| Compound | Space group | Case | Theory | Remark | Result |
|---|---|---|---|---|---|
| Hf3C2N | P-3m1 | interstitial H | r2SCAN | - | binding energy of one added H atom -1.45 eV; volume that one added H atom takes up 2.7 Å³; change of the cell's net moment with one H atom added 0.00 μB |
| CaCu2Zn3 intermetallic | #191 | point defect H_i | r2SCAN | - | binding energy of one added H atom -0.05 eV; volume that one added H atom takes up 1.7 Å³; change of the cell's net moment with one H atom added 0.00 μB |
| Y4C7 (yttrium carbide) | #14 | point defect H_i | r2SCAN | may include the filling of a band | binding energy of one added H atom 0.10 eV |
| β-Rh2As | - | point defect H_i | PBEsol | - | binding energy of one added H atom -0.40 eV; volume that one added H atom takes up 4.7 Å³; change of the cell's net moment with one H atom added 0.00 μB |
| Ti6N | P-31m | interstitial H | r2SCAN | in a cell of 14 atoms | binding energy of one added H atom 0.76 eV; volume that one added H atom takes up 0.8 Å³ |
| DyPtBi intermetallic | #216 | point defect H_i | r2SCAN | 4f moments left out | binding energy of one added H atom -1.09 eV; volume that one added H atom takes up 2.2 Å³; change of the cell's net moment with one H atom added 0.00 μB |
| V4GaC3 | P63/mmc | interstitial H | r2SCAN | - | binding energy of one added H atom -0.75 eV; volume that one added H atom takes up 3.2 Å³; change of the cell's net moment with one H atom added 0.00 μB |
| Ba2Zn3Si | Fmmm | interstitial H | r2SCAN | in a cell of 12 atoms | binding energy of one added H atom 0.37 eV; volume that one added H atom takes up 2.6 Å³ |
| Mg3HfCu8 | P3m1 | interstitial H | revTPSS | in a cell of 12 atoms | binding energy of one added H atom -0.25 eV; volume that one added H atom takes up 2.5 Å³ |
| D03 TbMg3 | - | point defect H_i | r2SCAN | 4f moments left out | binding energy of one added H atom 0.21 eV; volume that one added H atom takes up 0.8 Å³; change of the cell's net moment with one H atom added 0.00 μB |
| Zr4SiTe2 | Pnma | interstitial H | r2SCAN | - | binding energy of one added H atom 0.47 eV; volume that one added H atom takes up 1.6 Å³; change of the cell's net moment with one H atom added 0.00 μB |
| cobalt triphosphide skutterudite | - | point defect H_i | r2SCAN | - | binding energy of one added H atom -1.00 eV; volume that one added H atom takes up 3.6 Å³; change of the cell's net moment with one H atom added 0.99 μB |
| BaPt5 intermetallic | #191 | point defect H_i | r²SCAN+rVV10 | - | binding energy of one added H atom -0.08 eV; volume that one added H atom takes up 4.1 Å³; change of the cell's net moment with one H atom added 0.00 μB |
| Ta3Al2C | P4132 | interstitial H | r2SCAN | - | binding energy of one added H atom -0.61 eV; volume that one added H atom takes up 2.2 Å³; change of the cell's net moment with one H atom added 0.00 μB |
| As1 Nb1 Te1 | #71 | point defect H_i | r2SCAN | - | binding energy of one added H atom -1.05 eV; volume that one added H atom takes up 11.1 Å³; change of the cell's net moment with one H atom added 0.00 μB |
| Sc4C3 (scandium carbide) | #220 | point defect H_i | r2SCAN | may include the filling of a band | binding energy of one added H atom -0.91 eV |
| PrNiZn intermetallic | #189 | point defect H_i | r2SCAN | 4f moments left out | binding energy of one added H atom 0.35 eV; volume that one added H atom takes up 4.5 Å³; change of the cell's net moment with one H atom added 0.00 μB |
| Hf2Rh5Sn intermetallic | #55 | point defect H_i | r2SCAN | - | binding energy of one added H atom -0.03 eV; volume that one added H atom takes up 3.4 Å³; change of the cell's net moment with one H atom added 0.00 μB |
| Y2Sc3Pd4Si6 (yttrium scandium palladium silicide) | #71 | point defect H_i | r2SCAN | - | binding energy of one added H atom -0.08 eV; volume that one added H atom takes up 0.6 Å³; change of the cell's net moment with one H atom added 0.00 μB |
| Ca2V2O7 | P-1 | interstitial H | r2SCAN | - | binding energy of one added H atom 0.24 eV; volume that one added H atom takes up 0.7 Å³; change of the cell's net moment with one H atom added 1 μB |
| Ba3Pt2Bi3 | Cmcm | interstitial H | r²SCAN+rVV10 | - | binding energy of one added H atom 0.50 eV; volume that one added H atom takes up 5.5 Å³; change of the cell's net moment with one H atom added 0.00 μB |
| Hf2AlN MAX phase | P63/mmc | interstitial H | r2SCAN | - | binding energy of one added H atom 0.14 eV; volume that one added H atom takes up 0.1 Å³; change of the cell's net moment with one H atom added 0.00 μB |
| YZr3N4 (yttrium zirconium nitride) | #221 | point defect H_i | r2SCAN | - | binding energy of one added H atom -1.38 eV; volume that one added H atom takes up 4.0 Å³; change of the cell's net moment with one H atom added 0.00 μB |
| half-Heusler NbCoSb | F-43m | interstitial H | r2SCAN | - | binding energy of one added H atom -0.10 eV; volume that one added H atom takes up 2.3 Å³; change of the cell's net moment with one H atom added -3.95 μB |